Computed values

PBEsol run on orthorhombic ordered LaFe₂Sn₀.₅Ge₁.₅ (Amm2) finished: highest magnetic moment on any atom = 1.57 Bohr magnetons, magnetization = 0.00 T, abs(P(E_F)) = 0.00 %, FM stabilisation energy against the most favourable competing order = -27 meV per magnetic atom
r2SCAN run on monoclinic Lu₂MoO₅ (C2/m) finished: volume per atom = 13 Å³/atom